Within HSE06 hybrid DFT, Ca on Zr's site next to Ti on Zr's site in monoclinic ZrO2 in P21/c (in its lowest form at each charge) (remark: not checked against measurements) is found to have a change in formation energy at a hydrostatic volume change of -1.5% (charge -2, Fermi level at the valence band top) of 96 meV, a change in formation energy at a hydrostatic volume change of +1.5% (charge -2, Fermi level at the valence band top) of -73 meV, a change in formation energy at -2% biaxial strain in the (001) plane (charge -2, Fermi level at the valence band top) of 218 meV, a change in formation energy at +2% biaxial strain in the (001) plane (charge -2, Fermi level at the valence band top) of -164 meV, a change in formation energy at -1% strain under uniaxial stress along [100] (charge -2, Fermi level at the valence band top) of 95 meV and a change in formation energy at +1% strain under uniaxial stress along [100] (charge -2, Fermi level at the valence band top) of -94 meV.

Within HSE06 hybrid DFT, Ba on Hf's site next to Sr on Hf's site in monoclinic HfO2 in P21/c (in its lowest form at each charge) (remark: the pair may not be bound; not checked against measurements) is found to have a change in formation energy at a hydrostatic volume change of -1.5% (charge -4, Fermi level at the valence band top) of 399 meV, a change in formation energy at a hydrostatic volume change of +1.5% (charge -4, Fermi level at the valence band top) of -422 meV, a change in formation energy at -2% biaxial strain in the (001) plane (charge -4, Fermi level at the valence band top) of 1615 meV, a change in formation energy at +2% biaxial strain in the (001) plane (charge -4, Fermi level at the valence band top) of -1412 meV, a change in formation energy at -1% strain under uniaxial stress along [100] (charge -4, Fermi level at the valence band top) of 208 meV and a change in formation energy at +1% strain under uniaxial stress along [100] (charge -4, Fermi level at the valence band top) of -231 meV.

Within HSE06 hybrid DFT, the Mn-O pair (MnGa–ON) in wurtzite GaN in P6₃mc (lowest-energy configuration for each charge state) (remark: not checked against measurements) is found to have a change in formation energy at a hydrostatic volume change of -1.5% (charge 0) of 74 meV, a change in formation energy at a hydrostatic volume change of +1.5% (charge 0) of -74 meV, a change in formation energy at -2% biaxial strain in the (001) plane (charge 0) of 149 meV, a change in formation energy at +2% biaxial strain in the (001) plane (charge 0) of -185 meV, a change in formation energy at -1% strain under uniaxial stress along [100] in the most favourable orientation (charge 0) of 22 meV and a change in formation energy at +1% strain under uniaxial stress along [100] in the most favourable orientation (charge 0) of -33 meV.

The Ge-vacancy pair (GeSi–VC) in 4H-SiC (lowest-energy configuration for each charge state) was studied in HSE06 hybrid DFT (remark: not checked against measurements), where its change in formation energy at a hydrostatic volume change of -1.5% (charge +1, Fermi level at the valence band top) equals 18 meV, its change in formation energy at a hydrostatic volume change of +1.5% (charge +1, Fermi level at the valence band top) equals -28 meV, its change in formation energy at +2% biaxial strain in the (001) plane (charge +1, Fermi level at the valence band top) equals -25 meV, its change in formation energy at -1% strain under uniaxial stress along [100] in the most favourable orientation (charge +1, Fermi level at the valence band top) equals 21 meV and its change in formation energy at +1% strain under uniaxial stress along [100] in the most favourable orientation (charge +1, Fermi level at the valence band top) equals 1 meV.